## tetragonal intermetallic Pd2In2Bi (P4/mbm)
DFT-r2SCAN results
remark: metallic, and in good metals electrons carry most of the heat
K/G: 3.72
compressional wave velocity: 3.59 km s⁻¹
transverse acoustic velocity: 1.60 km s⁻¹
average sound velocity: 1.80 km s⁻¹
T_Debye: 196 K
minimum lattice thermal conductivity: 0.51 W/(m·K)

## monoclinic Ru2Ba2P2N (C2/m)
DFT-r2SCAN results
11 component of the elastic stiffness tensor in Voigt notation: 195 GPa
12 component of the elastic stiffness tensor in Voigt notation: 51.0 GPa
13 component of the elastic stiffness tensor in Voigt notation: 48.4 GPa
22 component of the elastic stiffness tensor in Voigt notation: 141 GPa
23 component of the elastic stiffness tensor in Voigt notation: 61.0 GPa
33 component of the elastic stiffness tensor in Voigt notation: 113 GPa

## monoclinic lithium thallium manganese chloride LiTlMnCl4 (P21/m)
r²SCAN+U+rVV10 shifted to the HSE06 gap results
photon energy hν at the 1 per micron onset of direct absorption: 5.13 eV
theoretical absorption onset relative to the band gap: 0.13 eV
photon energy hν at the 10 per micron onset of direct absorption: 5.51 eV
coefficient of direct absorption for 589 nm light: 0.00 per μm
ideal solar cell efficiency η (thickness L = 0.5 μm, direct absorption): 0.0 %

## tetragonal intermetallic La2NiPt3Sn4 (P-4m2)
DFT-r2SCAN results
average net Bader charge per La atom: 1.64 e
average net Bader charge per Ni atom: -0.40 e
average net Bader charge per Pt atom: -1.45 e
average net Bader charge per Sn atom: 0.37 e

## trigonal strontium neptunium zirconium oxide SrNpZrO6 (P-31c)
DFT-HSE06 results
theoretical Eg (direct): 3.97 eV

## tetragonal intermetallic La2Ni3RuGa4 (P-4m2)
DFT-r2SCAN results
cell volume per atom: 17.6 Å³ per atom

## Rb2YP2S7 (C2)
r²SCAN+rVV10 results
electron effective mass me* along the b direction: 0.50 m0
electron effective mass at 3° from the c axis: 1.9 m0
me* (3° from a*): 4.7 m0

## monoclinic calcium yttrium vanadium oxide Ca2YVO6 (P21/c)
DFT-r2SCAN results
∂Eg/∂p: 8.7 meV/GPa
theoretical slope of Eg versus the natural logarithm of volume: -1.37 eV
theoretical derivative of the smallest direct gap with respect to ln V: -1.30 eV
inverse volume compressibility: 157 GPa